[r²SCAN] PdSn5As4 (I4/mmm), 119Sn Mössbauer spectrum: mean isomer shift δ with respect to CaSnO₃ or SnO₂ = 2.43 mm/s
[r2SCAN+rVV10] BaSr₂InO (barium strontium indium oxide) (P4/mmm): ρλ along the worst axis = 50.6 ×10⁻¹⁶ Ω m²
[r²SCAN] intermetallic ScZn₂Sn₂ (Cmcm): V/N = 20 Å^3/atom
[r2SCAN+rVV10] CsGdCdS₃ (cesium gadolinium cadmium sulfide) (Cmcm): average electron effective mass = 20.00 m_e
[r²SCAN] intermetallic MgRuSn (Imma): unsigned quadrupole coupling constant (QCC) of Ru = 116 MHz, position of the highest-frequency peak in the ruthenium NQR spectrum = 34.4 MHz, tin electric field gradient (Vzz) = 34.6 ×10²¹ V/m², tin electric field gradient (EFG) asymmetry parameter = 0.23
[r²SCAN] Sr3LaRhO6 (R-3c): 11 component of the elastic stiffness tensor in Voigt notation = 164 GPa, 12 component of the elastic stiffness tensor in Voigt notation = 73.2 GPa, 13 component of the elastic stiffness tensor in Voigt notation = 73.3 GPa, 33 component of the elastic stiffness tensor in Voigt notation = 249 GPa, 44 component of the elastic stiffness tensor in Voigt notation = 64.2 GPa, 14 component of the elastic stiffness tensor in Voigt notation = 10.1 GPa
[r2SCAN+rVV10] α-V2O5 (Pmmn): 44 component of the elastic stiffness tensor in Voigt notation = 42.4 GPa, 55 component of the elastic stiffness tensor in Voigt notation = 35.4 GPa, 66 component of the elastic stiffness tensor in Voigt notation = 45.3 GPa
[r²SCAN] YSiB (P-6m2): E_f = -0.7 eV atom⁻¹
[r²SCAN] intermetallic Y₂PtZn (Amm2): 11 component of the elastic stiffness tensor in Voigt notation = 122 GPa, 12 component of the elastic stiffness tensor in Voigt notation = 67.6 GPa, 13 component of the elastic stiffness tensor in Voigt notation = 71.8 GPa, 22 component of the elastic stiffness tensor in Voigt notation = 104 GPa, 23 component of the elastic stiffness tensor in Voigt notation = 68.5 GPa, 33 component of the elastic stiffness tensor in Voigt notation = 120 GPa
[r²SCAN] Y3Cu2In9 (Immm): 4d-projected local density of states at the Fermi level per eV per yttrium atom = 0.81, 3d-projected local density of states at the Fermi level per eV per copper atom = 0.098, 5s-projected local density of states at the Fermi level per eV per indium atom = 0.062, 5p-projected local density of states at the Fermi level per eV per indium atom = 0.19
[r²SCAN] Sr₅In₅Si (strontium indium silicide) (P-6m2) (remark: metallic, and in good metals electrons carry most of the heat): B/G = 2.47, longitudinal elastic wave velocity (vl) = 3.30 km/s, shear-wave speed cs = 1.69 km/s, average sound velocity = 1.90 km/s, T_Debye = 178 K, κL,min = 0.37 W/m-K
[r²SCAN] La₂MgSnN (lanthanum magnesium tin nitride) (P4/mmm): bare conduction-electron plasma energy Ep = 3.52 eV, minimum Drude plasma frequency over polarization directions = 3.39 eV, lowest plasmon energy ħω_pl = 10.17 eV, percentage of solar radiation absorbed by an opaque slab = 55 %, VLT (10 nm film) = 32 %, spectral extent of optical hyperbolicity = 0.00 eV